Computed values

With r2SCAN+rVV10, we obtain for an F atom (in F4W; bonded to W, and to Al of the surface; one of 2 alike) of the adsorbed product of the step WF5* → WF4* + F* (earlier: WF6 dissociates at its bond to F) on bare alpha-Al2O3 (0001) (coverage 0.73 per nm²) (remark: the product may have lower forms) a bond length d(F-W) of 2.11 Å, a r(F_ads–Al_surf) of 1.79 Å and a vertical position with respect to the top non-H surface atom prior to adsorption of 1.9 Å.
Calculations on a Ga atom (bonded to 4 O at 1.83 to 1.86 Å) (the lower in coupling of 2 such) in a-GaZnO (Ga:Zn = 5:1) (defect-free, quenched sample 6) with r2SCAN (remark: such values missed their lab check; a learned potential made the glass) yield a ⁷¹Ga NMR quadrupolar coupling parameter C_Q of -12.5 MHz and an asymmetry parameter η of the electric field gradient tensor of 0.51.
With DLPNO-CCSD(T)/CBS//B3LYP-D4 plus ωB97M-V/SMD solvation, we obtain for the aqueous cleavage of the Si-O bond of Si(OH)F2-OH by HO2⁻ (keeping its O-O bond) (3 further explicit waters, etchant at 1 mol/L, associative path) (remark: this method missed its lab check) a Gibbs free energy of the reactant complex relative to the separated reactants at 25 °C of -31.8 kJ/mol, a ΔG‡(TS1) vs. separated reactants (Si–O formation, 25 °C) of 10.9 kJ/mol, a Gibbs free energy of the intermediate (adduct) relative to the separated reactants at 25 °C of -36.2 kJ/mol, a ΔG(separated reactants → TS2) for Si–O bond cleavage with transfer of hydrogen at 25 °C of 42.3 kJ/mol and a G(product complex) − G(separated reactants) at 25 °C of -8.7 kJ/mol.
With r2SCAN, we obtain for an O atom (bonded to 2 Ga; 2.78 Å from the defect) at interstitial H (charge -1; as H on metal; nearest metals Ga at 1.6 Å, Ga at 2.0 Å, Ga at 3.1 Å, Ga at 3.6 Å and Ga at 3.6 Å) in glassy Ga2O3 (remark: not checked against measurements; a learned potential made the glass; usually not the lowest form at this charge; without the cell's charged background, about 0.2 eV higher per unit of positive charge; with the core hole its sign may differ) a ΔE_B(O 1s, initial state) with respect to the pristine-film O average of -0.73 eV and a defect-induced initial-state shift in the O 1s binding energy of the same atom of 0.02 eV.
Calculations on the point defect Ir_In in zincblende InP (F-43m, no. 216) (charge +2, atom: P with 1 Ir at 2.27 Å and 3 In at 2.66 Å, 2.3 Å from the defect) with r2SCAN yield a ground-state Bader charge of P of -0.45 e and a P Bader charge variation ΔQ with respect to the perfect lattice of 0.37 e.
With HSE06, we obtain for a Si dangling bond (backed by three Si) with added Cl near the interface of SiO2 on Si0.75Ge0.25(001) strained to Si (0.8 Å into the Si0.75Ge0.25 from interface 2) (remark: one site in one model) a total spin magnetisation in charge state 0 of 0.00 Bohr magnetons, a shortest interatomic distance from the Cl atom to a bonded neighbour, Si, charge state 0 of 2.056 Å and an intrinsic atomic orbital charge, Cl atom, q = 0 of -0.24 e.
Calculations on Ti on Hf's site next to interstitial O in HfO2 (Pca21) (charge -1, spin 1/2, about C1 symmetry, nucleus: Hf with 7 O at 2.06 to 2.23 Å, 2.06 Å from the atom with the most spin) with r2SCAN on HSE06 geometries (remark: this charge is never the stable one; the electron may be partly the host's own) yield a Voronoi atomic spin population ρ of -0.009 electrons.
With r2SCAN, we obtain for substitutional Mo on Rh sites at the RhAl(110)/O-terminated α-quartz SiO2(0001) coincidence interface (one solute atom per 1.25 nm², matched at 10:6 surface cells, rotated by 0°, SiO2 strained by 0.9% and -1.1%) (remark: this method missed its lab check; an idealized interface, with no sites tried inside the SiO2; the partner has distorted; the conductor would break within itself first; the fracture surfaces are metastable; the bare oxygen-rich face may have a lower form) a solute-induced change in the work of separation per solute atom in the Rice-Wang model, solute on the RhAl side after fracture (negative = embrittling) of 0.64 eV and an areal change in work of separation caused by the solute (negative if embrittling), solute on the RhAl fracture surface of 0.08 J/m^2.